Computed values

Task: estimate the DD-PBE0 on HSE06 geometries result for Ti on Hf's site next to a vacancy of O in monoclinic HfO2 (space group P21/c) (charge -2, spin 1, on the O site with 4 Hf at a mean 2.20 Å, about C1 symmetry, nucleus: Hf with 6 O at 2.03 to 2.26 Å, 3.41 Å from the atom with the most spin) (remark: hardly checked against measurements for such a metal; the isotropic part lacks core polarization).
Answer: isotropic hyperfine coupling constant of ¹⁷⁷Hf -5.02 MHz and dipolar ¹⁷⁷Hf hyperfine coupling constant T (A∥ = a_iso + 2T) -0.21 MHz

Q: What does RPBE give for substitutional Cl on Ti sites at the (011) twin boundary of C54-TiSi2 (1 solute atom per 1.13 nm², axes chosen with a < b < c) (remark: not checked against measurements; the solute relaxes over 1 Å off that site)?
A: The energy of the solute at its most stable segregation site minus that on a substitutional site in bulk TiSi2 is -1.18 eV.

Q: What does r2SCAN give for iridium (Ir) (space group Fm-3m, No. 225) (tensile axis [111], superimposed isotropic tension held at 2 GPa, remaining stresses relaxed, with the hydrostatically expanded crystal as the stress and strain reference) (remark: past the first instability in r2SCAN)?
A: The ΔV/V_0 at 22.5% tensile strain is 15.1 %.

Task: estimate the HSE06-D3(BJ)//r2SCAN+rVV10 result for the reaction Zn* + 2 HCl(g) + NMe3(g) → Zn vacancy holding 2 H + ZnCl2(NMe3)(g) at a top Zn atom (originally bonded to 3 O) on clean w-ZnO(10-10) (1.34 nm² supercell) (remark: not checked against measurements).
Answer: energy change of the overall reaction per etched atom -2.24 eV

Task: estimate the HSE06 result for a pair made of a hydrogen interstitial defect and an iron interstitial defect in c-silicon (spin-3/2 center with charge 0, near-Cs symmetry).
Answer: summed spin population Σρ(Fe) 2.78 electrons, summed spin population Σρ(H) 0.02 electrons and summed spin population Σρ(Si) 0.21 electrons

Q: What does r2SCAN+rVV10 give for the reaction PH2* + H* → PH* + H2(g) (elimination from an adsorbed fragment; the group's H leaves with the other site's H, and its P atom bonds to that site) at neighbouring atoms of two dimers in one row (Ge-PH2 and Ge-H) on otherwise H-saturated Si(001)(2×1) (2.36 nm² supercell)?
A: The TS distance between the two H atoms that become bonded is 0.76 Å, the d(P–Ge) at the TS (bond formed) is 4.77 Å, the d(P–H) at the TS (bond cleaved) is 2.52 Å, the d(Ge–H) at the TS (bond cleaved) is 2.65 Å and the lower-bound estimate of the transition structure's imaginary frequency is 168 cm^-1.

Task: estimate the r2SCAN ΔSCF on r2SCAN+rVV10 geometries result for a B atom (in BClH2N; bonded to N and Cl, and to O of the surface) of the adsorbed product of the step O-BCl2* + NH3 → O-BCl(NH2)* + HCl (earlier: BCl3 binds at O-H and loses Cl as HCl) on SiO2(101) (α-cristobalite, single SiOH: 4.9 nm⁻²) (at a coverage of 0.61/nm²) (remark: not checked against measurements; the product may have lower forms).
Answer: B 1s binding energy shift relative to B bonded to 3 Cl in gas-phase BCl3 -1.50 eV, initial-state contribution to the B 1s core-level shift relative to B bonded to 3 Cl in gas-phase BCl3 -1.28 eV and final-state component ΔE_final of the B 1s shift from B bonded to 3 Cl in BCl3 gas -0.22 eV

Task: estimate the r2SCAN result for a Ga atom (bonded to 4 O at 1.83 to 1.87 Å) in amorphous InGaZnO4 (quenched sample no. 8, free of defects) (remark: such values missed their lab check; a learned potential made the glass).
Answer: quadrupole interaction constant C_Q of the ⁷¹Ga nucleus 11.9 MHz and EFG tensor asymmetry 0.79

Task: estimate the ωB97M-V//ωB97X-D3(BJ) result for gaseous InH2(OiPr) (name: dihydrido(isopropoxo)indium).
Answer: In 5p character of the excess-electron orbital in the relaxed anion 57 %, In 5s character of the excess-electron orbital in the relaxed anion 19 %, H 1s character of the excess-electron orbital in the relaxed anion 12 %, O 2p character of the excess-electron orbital in the relaxed anion 6 %, portion of the geometry-optimised anion's extra-electron orbital falling outside the shells occupied in the free atoms 5 % and excess-electron orbital RMS radius (optimised anion) 2.1 Å

Task: estimate the HSE06 result for a pair made of an oxygen interstitial defect and a fluorine interstitial defect in 4H-silicon carbide (ground-state configuration in each charge state) (remark: not checked against measurements).
Answer: CTL (+1/-1) referenced to the valence band edge, cell volume changed hydrostatically by -1.5% 1.099 eV, CTL (+1/-1) referenced to the valence band edge, cell volume changed hydrostatically by +1.5% 1.102 eV, Fermi level above E_V at which the stable charge state changes between +1 and -1, with -2% biaxial strain in the (001) plane 0.799 eV, Fermi level above E_V at which the stable charge state changes between +1 and -1, with +2% biaxial strain in the (001) plane 1.207 eV, CTL (+1/-1) from the valence band edge at -1% strain, [100] uniaxial loading, most favourable orientation 1.004 eV and CTL (+1/-1) from the valence band edge at +1% strain, [100] uniaxial loading, most favourable orientation 1.112 eV

Task: estimate the harmonic transition-state theory on r2SCAN+rVV10//rev-vdW-DF2 result for CH3CH(CH3)NCHCH3* → CH3CH(CH3)NCCH3* + H* on Ni/Si-terminated NiSi(111) (remark: the same calculation in rev-vdW-DF2 missed its lab check on barriers).
Answer: log10 of the rate constant of the forward reaction in s⁻¹ at 200 °C 8.8, log10 of the rate constant of the forward reaction in s⁻¹ at 300 °C 9.6, log10 of the rate constant of the forward reaction in s⁻¹ at 400 °C 10.2, log10 k_b (s⁻¹ per site, unit coverages) at 300 °C 6.9 and common logarithm of the reaction probability per molecule striking the surface from the gas at 300 °C 0.0

Task: estimate the r2SCAN result for Ni2YSi2 (space group I4/mmm, No. 139) (remark: not checked against measurements).
Answer: ρλ along the a axis at constant λ 11.7 ×10⁻¹⁶ Ω m², product of bulk resistivity and electron mean free path for current along c, with constant mean free path 8.40 ×10⁻¹⁶ Ω m² and direction-averaged ρ₀λ product (constant mean free path approximation) 10.3 ×10⁻¹⁶ Ω m²

Task: estimate the r2SCAN on r2SCAN+rVV10 geometries result for the adsorbed product of the step OH* + aniline → NHPh* + H2O on hydroxylated α-Al2O3(0001) slab carrying 15.3 bridging OH groups per square nanometer of surface (at a coverage of 0.73/nm²) (remark: the product may have lower forms).
Answer: ΔVL on adsorption with respect to the adsorbate-free substrate 0.34 eV

Task: estimate the HSE06 result for wz-Zn0.67Mg0.33O with Y and compensating vacancies on 12.5% and 6.25% of the cation lattice sites, respectively (cell and ions relaxed to zero stress, one Zn23Mg16Y6O48 SQS cell, single ferroelectric domain) (remark: not checked against measurements).
Answer: elastic constant C11 160 GPa, elastic constant C12 95 GPa, elastic constant C13 80 GPa, elastic constant C33 138 GPa and elastic constant C44 44 GPa

Q: What does HISS give for a Si dangling bond (backed by three Si, a centre of the Pb family) near the interface of SiO2 on fully strained Si0.75Ge0.25(110) (a_∥ = a_Si) (0.7 Å into the Si0.75Ge0.25 from interface 2, total charge 0, reaction: Si• + H2 → Si-H + H) (remark: one path at one site in one model; the released atom ends up bonded, not free; the same calculation in HSE06 missed its lab check)?
A: The initial-state energy relative to the isolated neutral dangling bond and gas-phase H2 is 0.46 eV, the apparent reaction barrier measured from the isolated neutral dangling bond and gaseous H2 is 1.55 eV, the energy of the final state with respect to the neutral dangling bond plus free H2 is 0.99 eV and the reaction energy from isolated reactants to isolated products is 1.10 eV.

Task: estimate the RPBE at r2SCAN's lattice result for a pair made of tungsten on the indium site and carbon on the oxygen site in bixbyite indium(III) oxide (charge +3, C1 symmetry, local vibrational mode: the highest of 2 found about its light atoms, mainly a stretch of W-C) (remark: its lab check passed, but had no case like this).
Answer: harmonic vibrational frequency 898 cm^-1

Task: estimate the LC-ωPBE-D3(BJ)/SMD//B3LYP-D4 result for Ge-O bond cleavage in Ge(OH)3-OH by HCl in aqueous solution (3 additional explicit water molecules, 1 M preassociated etchant, associative pathway) (remark: this method missed its lab check; the change with temperature is unreliable).
Answer: per-bond log10 TST rate (rate in s⁻¹) for 1 M preassociated etchant at T = 80 °C 6.7

Task: estimate the ωB97M-V//ωB97X-D3(BJ) result for the gas-phase dissociative electron attachment e⁻ + GaCpMe2 → GaCpMe + CH3⁻ (remark: not checked against measurements).
Answer: thermodynamic threshold energy at 0 K 3.06 eV

Task: estimate the ωB97M-V//ωB97X-D3(BJ) result for gaseous HfMeF (name: fluoro(methyl)hafnium) (remark: the spin-orbit correction may lower a closed shell slightly too much).
Answer: relative electronic energy of the triplet (singlet = 0) 0.62 eV

Task: estimate the RPBE//r2SCAN+rVV10 result for the reaction HfCl4 → HfCl3* + Cl* (dissociative adsorption) on clean Rh(111) (0.99 nm² supercell) (remark: not checked against measurements; its electronic state is in doubt; r2SCAN+rVV10's magnetism here may be an artefact).
Answer: adsorption energy before reaction (negative if bound) -0.30 eV, ΔE_rxn from the separated reactants to the product -0.06 eV and reaction energy for the lowest-energy site found, from separated reactants to product -0.21 eV

Q: What does CCSD(T)//ωB97X-D3(BJ) give for gaseous Re(OH) (name: hydroxorhenium) (remark: not checked against measurements)?
A: The vertical ionization potential is 7.81 eV, the adiabatic IP is 7.78 eV, the E(neutral) − E(anion) with both at the neutral equilibrium geometry is 0.63 eV, the AEA is 0.87 eV and the vertical electron detachment energy of the anion is 1.18 eV.

Task: estimate the r2SCAN+rVV10//rev-vdW-DF2 result for the reaction Al(N(CH3)2)Cl* → Al(N(CH3)2)* + Cl* on Al-terminated θ-CuAl2(001) (remark: the same calculation in rev-vdW-DF2 missed its lab check; the surface itself rearranges).
Answer: activation energy from the adsorbed reactant 0.82 eV

Q: What does B3LYP-D4/C-PCM give for the second intermediate in the aqueous cleavage of the Zr-O bond of Zr(OH)3-OZr(OH)3 (a cluster model of ZrO2) by H2O2 (keeping its O-O bond) (3 further explicit waters, etchant at 1 mol/L, a path on which the metal first binds the new group; at this point: with the bond whole and a new group other than water on the metal)?
A: The Zr–O distance to the leaving group is 1.944 Å.

Task: estimate the HSE06 on r2SCAN geometries result for an O atom (bonded to 2 In and 1 Zn; to 2 In and 2 Zn without the defect; 2.85 Å from the defect) at an O vacancy (charge +2; the missing O was bonded to 4 In; nearest metals In at 2.4 Å, In at 2.4 Å, In at 2.5 Å, In at 2.7 Å and Zn at 3.0 Å) in non-crystalline In-Zn oxide of metal composition In:Zn = 1:2 (remark: such values missed their lab check; a learned potential made the glass; the structure isn't a minimum in HSE06; the sign means little, as η is near 1).
Answer: ¹⁷O C_Q 5.02 MHz

Task: estimate the r2SCAN with semicore states result for a Zn atom (bonded to 4 O at 1.95 to 2.05 Å) in amorphous In-Ga-Zn-O (In:Ga:Zn = 4:1:1) (quenched sample no. 3, free of defects) (remark: such values missed their lab check; a learned potential made the glass).
Answer: ⁶⁷Zn quadrupole coupling C_Q (eQV_zz/h) 9.4 MHz

Task: estimate the r2SCAN on r2SCAN+rVV10 geometries result for an O atom (bonded to H and C, and to Zr of the surface; donating an H bond to O) of intact adsorbed EtOH on hydroxylated m-ZrO2(-111) at a bridging OH coverage of 4.5 nm⁻² (at a coverage of 0.75/nm²) (remark: a bond of the surface opens).
Answer: atoms-in-molecules (AIM) charge on O in the ground state -1.27 e, final-state Bader charge of O, including the core-hole charge -0.76 e and screening electrons gained by the adsorbate with the core hole (Bader count, which overstates charge transfer) 0.22

Task: estimate the harmonic transition-state theory on RPBE//rev-vdW-DF2 result for the reaction Ru(C2H5)Cp(CO)2* → Ru(C2H5)Cp(CO)* + CO* on Ru(10-11) (remark: a bond is so stretched that an adsorbate may be little more than its pieces; the saddle is mainly another motion than the bond's breaking).
Answer: log10 k_b (s⁻¹ per site, unit coverages) at 300 °C -3.5

Task: estimate the PBEsol on rescaled r2SCAN geometries result for an unsupported (110) film with a thickness of 0.44 nm, made of elemental silver (Ag) (space group Fm-3m, No. 225) (thickness of 3 atomic planes) (remark: this method missed its lab check on elements' work functions).
Answer: workfunction ϕ 4.41 eV

Q: What does r2SCAN give for a stack of monoclinic HfO2(010) between W(110) electrodes with 5.6 more O per nm² (interface number 2) (remark: one small model of the interface)?
A: The metal gate/oxide interface bond density for W-O bonds is 23.4 per nm² and the d_avg(W-O) across the electrode/oxide interface is 2.15 Å.

Q: What does rev-vdW-DF2 give for the reaction Al(CH3CH(CH2)CH3)2(Cp)* → Al(CH3CH(CH2)CH3)(Cp)* + CH3CH(CH2)CH3* on Al/Ni-terminated NiAl(110) (remark: the saddle has no imaginary mode on a rigid slab)?
A: The length of the breaking Al-C bond in the transition state is 2.16 Å, the total net Bader charge of the adsorbed species in the TS geometry is -0.16 e and the ZPE difference between transition state and initial state is 0.01 eV.

Q: What does r2SCAN give for the bound H–vacancy pair, with the vacancy on the N site, in AlTi2N (space group P63/mmc, No. 194) (H coordinated by 6 Ti)?
A: The minimum H-Ti distance is 2.12 Å and the off-centre distance of hydrogen from the closest ideal nitrogen site (vacated) is 0.00 Å.

Q: What does one-shot HSE06 on r2SCAN+rVV10 orbitals and geometries give for a self-supporting (112)-cut sheet of tetragonal anatase (I41/amd) TiO2 made up of 6 layers of cations (each surface carrying 3 added H2O per 29 Å²) (remark: not checked against measurements; some molecules are loosely bound and turn easily; sensitive to the arrangement of H)?
A: The IE shift vs. bare film (from bulk E_v, avg. of both faces) is -1.11 eV.